Calculated properties

According to HSE, C on Si's site next to Sn on Si's site in alpha-quartz SiO2 (P3221) (in its lowest form at each charge) (remark: the supercell may bias an open shell's anisotropy; not checked against measurements) has an algebraically smallest eigenvalue of P_ij, the elastic dipole tensor, in the +1 charge state with E_F at the valence-band edge (positive if the crystal expands) of -7.6 eV, a second-largest principal value of the elastic dipole tensor P_ij at q = +1 with the Fermi level at the valence band edge (positive sign for expansion) of 0.1 eV and a largest elastic dipole eigenvalue at charge +1, Fermi energy at the valence-band maximum (positive if the lattice expands) of 6.4 eV.
According to r²SCAN+rVV10, a wurtzite Al0.67Sc0.33N(0001) capacitor with short-circuited Mo(110) electrodes (8 cation planes thick, ordered alloy with zigzag chains of the rarer cation, bcc Mo strained to fit the film, abrupt single-domain model, with 1/3 N added for each outermost cation at its top interface, polarized away from the top interface) (remark: the same calculation in HSE06 missed its lab check; an electrode reconstructed) has an electron Schottky barrier height with polarization pointing away from the interface of 1.18 eV, an n-type Schottky barrier with polarisation pointing towards the interface of 1.42 eV, a hole Schottky barrier height with polarization pointing away from the interface of 2.14 eV and an E_F − E_V at the interface that the polarisation points towards of 1.90 eV.
According to r²SCAN+rVV10, an O atom (bonded to C and Hf) of intact adsorbed Hf(OtBu)4 on bare Mo(110) (coverage 0.65 per nm²) has an O-C bond distance of 1.42 Å, an O-Hf bond distance of 1.94 Å and a perpendicular height above the outermost heavy atom of the adsorbate-free substrate of 3.8 Å.
At the r²SCAN on HSE06 geometries level, Hf on Al's site next to Hf on Al's site in wurtzite AlN (P63mc) (charge +1, spin 1/2, about Cs symmetry, nucleus: Al with 4 N at 1.86 to 1.90 Å, 3.15 Å from the atom with the most spin, mean of 2 alike) shows a ²⁷Al quadrupolar coupling constant of -3.56 MHz and a net unpaired spin inside the atomic Voronoi polyhedron of 0.005 electrons.
At the DD-r²SCAN level, a H interstitial defect (H_{i}) in wurtzite beryllia (spin magnetic moments of 0 and 1 μB in charge states +1 and 0, respectively, metastable in charge state +1) (remark: one charge is never the lowest (negative U); such values missed their lab check) shows a Franck–Condon shift d_FC in charge state +1, from the geometry of charge state 0 of 4.36 eV and a Franck–Condon shift d_FC in charge state 0, from the geometry of charge state +1 of 4.31 eV.
At the HSE level, Be on C's site next to Ge on C's site in C (Fd-3m) (in its lowest form at each charge) (remark: the pair may not be bound) shows a (-1/-2) charge transition level above the VBM at -1.5% hydrostatic volume change of 4.400 eV, a (-1/-2) charge transition level above the VBM at +1.5% hydrostatic volume change of 4.296 eV, a charge transition level ε(-1/-2) relative to the VBM at -2% biaxial strain in the (001) plane, most favorable defect orientation of 4.347 eV, a charge transition level ε(-1/-2) relative to the VBM at +2% biaxial strain in the (001) plane, most favorable defect orientation of 3.992 eV, a Fermi level above E_V at which the stable charge state changes between -1 and -2, for the lowest-energy defect orientation at -1% strain under uniaxial stress along [110] of 4.390 eV and a Fermi level above E_V at which the stable charge state changes between -1 and -2, for the lowest-energy defect orientation at +1% strain under uniaxial stress along [110] of 4.312 eV.
According to optB88-vdW//rev-vdW-DF2, the reaction Ru(tmm)(CO)3* → Ru(CH2C(CH)CH2)(CO)3* + H* on Ru(10-15) precovered with 8.9 CO per nm² (1.69 nm² cell, tmm: trimethylenemethane) (remark: the same calculation in rev-vdW-DF2 missed its lab check on clean surfaces' barriers) has a saddle-point energy with respect to the gaseous reactant of -1.36 eV and a ΔE_a,app (covered − clean), with gas-phase reference states of 2.39 eV.
At the r²SCAN level, an O atom (bonded to 4 In; 3.85 Å from the defect) at interstitial H (charge +1; as a hydroxyl; nearest metals Zn at 2.5 Å, In at 2.6 Å, In at 2.6 Å, In at 3.3 Å and Zn at 3.4 Å) in amorphous phase of In-Ga-Zn-O with 4:1:1 cation stoichiometry (remark: such values missed their lab check; a learned potential made the glass) shows an oxygen-17 quadrupolar coupling C_Q of -3.08 MHz and an electric field gradient asymmetry parameter of 0.67.
According to HSE, the H–C complex (H_{i}–C_{O}) in α-aluminium oxide (total magnetic moment 1 μB for q = -2 and 0 μB for q = -3) (remark: one charge is never the lowest (negative U); the pair isn't bound at some charges; the carrier changes its orbital on the way; from an extrapolated curve; such barriers missed their lab check, and real ones can be far lower) has a classical activation energy for hole capture at charge -3, from the CC diagram of 0.98 eV.
At the r²SCAN on r²SCAN+rVV10 geometries level, intact adsorbed hexafluorobutadiene on distorted cubic TaN(100) without adsorbates (adsorption density 0.65 nm⁻²) (remark: the thin slab distorts; the surface is metastable, as it has a lower form; at best metastable, as a reacted form is lower) shows a work function of the adsorbate-covered surface of 4.04 eV.
According to r²SCAN+rVV10, the etch step (*Ge)3Ge(OCH3) + H2O(g) → (*Ge)2Ge(OCH3)(OH) + *GeH (H2O breaking the Ge-Ge back bond) on Ge(111), with one H on each top Ge atom (1.25 nm² cell) has a change in zero-point energy from the adsorbed reactant to the transition state of -0.14 eV, a zero-point energy correction to the TS energy with respect to the isolated reactants of -0.07 eV, a ZPE correction to the reactant adsorption energy of 0.06 eV and a zero-point energy correction to the reaction energy relative to the separated reactants of -0.01 eV.
According to RPBE//r²SCAN+rVV10, the reaction WF6 → WF5* + F* (dissociative adsorption) on bare WO3(001) in the monoclinic phase (1.08 nm² surface cell) (remark: not checked against measurements) has a binding energy before reaction (negative if bound) of 0.33 eV, a reaction energy from separated reactants to product of 0.79 eV and an energy of the product at the best site found, relative to the separated reactants of 0.88 eV.
At the HSE level, C on Si's site near the interface of nitrided SiO2 on the polar faces of 4H-SiC (in a-SiO2 at a distance of 1.9 Å from interface 2, where the 4H-SiC (000-1) C face meets nitrided SiO2, at a position bonded to 4 O) (remark: one site in one model; its rebonding leaves an atom further out short of a bond; involves a charge that breaks a bond of the interface's own; this method missed its lab check) shows an isotropic C-13 hyperfine parameter of the atom with the largest spin population, charge -1 of 114.3 MHz.
At the r²SCAN on r²SCAN+rVV10 geometries level, reacted CO (turned into CH2NO (with NH2 from the slab, on Si)) on a-Si2N2O terminated by NH2 (1.7 nm⁻²), OH (3.4 nm⁻²) and NH (3.4 nm⁻²) (adsorption density 0.85 nm⁻²) (remark: one small patch, and a learned potential made the glass; the surface is metastable, as it has a lower form; other products may be lower) shows a vacuum-level shift upon adsorption (vs. the adsorbate-free surface) of 0.44 eV.
According to HSE06-D3(BJ)//r²SCAN+rVV10, the reaction AsH2C(CH3)3(g) → AsHC(CH3)3* + H* (dissociative adsorption) at the two atoms of one dimer (bare As and bare As) on clean β2(2×4) reconstruction of InAs(001) (top-layer dimer, 2.96 nm² cell) (remark: not checked against measurements) has a reaction energy from separated reactants to product of -0.58 eV and an energy of the product at the best site found, relative to the separated reactants of -1.26 eV.
At the HSE06 on r²SCAN+rVV10 geometries level, Y/Ta co-substituted Pca2₁ HfO2 (Y on 6.25% of cation sites, Ta on 6.25% of cation sites) ((001) thin film, 0% epitaxial strain, one Hf28Y2Ta2O64 SQS supercell, lowest unconstrained path found for ferroelectric switching of 32 f.u.) shows a calculated band gap (at the transition state) of 5.4 eV.
According to RPBE//rev-vdW-DF2, detachment of CH2CHCHCH from surface-bound Ir(CH2CHCHCH), with both CH2CHCHCH and Ir staying adsorbed, on Ir(100) (remark: this method puts whole depositions too far uphill) has a reaction energy with each species adsorbed separately of -0.10 eV.
At the HSE06 ΔSCF on r²SCAN geometries level, Hf on Y's site next to interstitial O in cubic Y2O3 (Ia-3) (charge -1, on the Y site with 6 O at 2.25 to 2.33 Å, atom: O with 1 Hf at 2.06 Å, 3 Y at 2.26 to 2.29 Å and 4 O at 2.50 to 2.66 Å, part of the defect) (remark: such values missed their lab check) shows an O 1s core-level binding energy shift from the defect-free crystal of -0.76 eV.
At the HSE06 on r²SCAN geometries level, an In atom (bonded to 5 O at 2.03 to 2.49 Å) in amorphous In-Ga oxide (In:Ga = 1:1) (defect-free, quenched sample 7) (remark: such values missed their lab check, which had only other elements; a learned potential made the glass) shows a quadrupole coupling constant C_Q of ¹¹⁵In of 269 MHz.
According to ωB97M-V//ωB97X-D3(BJ), gaseous InCl2(hmds) (name: (bis(trimethylsilyl)amido)dichloroindium) (remark: not checked against measurements) has a vertical ionization energy of 8.91 eV, an IE_ad of 8.32 eV, an electron affinity (vertical) of 0.23 eV, an electron affinity (adiabatic) of 1.99 eV and a first VDE of the corresponding monoanion of 3.22 eV.
According to r²SCAN, a Mo-on-Cd substitution (Mo_{Cd}) in zinc blende cadmium telluride (total magnetic moment 3 μB for q = +1 and 4 μB for q = 0) (remark: such barriers missed their lab check, and real ones can be far lower) has a Marcus barrier height for electron trapping at the defect with charge +1 of 0.01 eV and a non-radiative hole-capture barrier by Marcus theory, starting from charge state 0 of 0.27 eV.
At the G0W0@ωB97X-D3(BJ)//ωB97X-D3(BJ) level, gaseous CoS2 (name: cobalt disulfide) (remark: not checked against measurements; a ground state's spin is unsure) shows a binding energy of occupied level 7, counted from the highest, with levels of like energy grouped of 10.9 eV, a binding energy of occupied level 8, counted from the highest, with levels of like energy grouped of 11.0 eV, a binding energy of occupied level 9, counted from the highest, with levels of like energy grouped of 11.3 eV, a binding energy of occupied level 10, counted from the highest, with levels of like energy grouped of 11.5 eV, a binding energy of occupied level 11, counted from the highest, with levels of like energy grouped of 11.6 eV and a binding energy of occupied level 12, counted from the highest, with levels of like energy grouped of 11.9 eV.
At the RPBE//rev-vdW-DF2 level, the reaction Ni(CH2CHCH2)2* → Ni(CH2CHCH2)(CH2CHCH)* + H* on Ni/Si-terminated NiSi(111) precovered with 5.2 I per nm² (1.16 nm² cell) (remark: the layer rearranges into a higher form than its reference, and a lower one may exist; the reactant is unbound in this method, so this means little) shows an activation energy (E_a) relative to the adsorbed reactant state of 1.09 eV.
According to harmonic transition-state theory on r²SCAN+rVV10//rev-vdW-DF2, WF6(a) → WF5(a) + F(a) on Si-terminated t-WSi2(112) predosed to a coverage of 18.5 W atoms/nm² (surface cell area 1.24 nm²) (remark: the same calculation in rev-vdW-DF2 missed its lab check on clean surfaces' barriers; an adsorbed state may be short-lived; it may split as it lands; the layer is metastable; only an estimate, as no saddle converged; may be too fast, as any rise to the separated fragments isn't counted) has a log10 k_fwd (s⁻¹) at 200 °C of 12.2, a log10 k_fwd (s⁻¹) at 300 °C of 12.3 and a log10 k_fwd (s⁻¹) at 400 °C of 12.4.